Task: estimate the evGW0 from r2SCAN result for GeSiS4 (I-4).
Answer: minimum vertical QP gap in eigenvalue-only self-consistent GW with fixed W (evGW0) 4.63 eV